DFT results

Q: What does PET-OMat-S (machine-learned potential) give for WNiCuAl intermetallic in P4mm?
A: The bulk modulus is 184 GPa.

Q: What does PET-OMAD-S (machine-learned potential) give for hcp Zn in P63/mmc?
A: The bulk modulus is 92 GPa.
Experiment gives it a bulk modulus of 69.4 GPa (hcp, polycrystal, 293 K).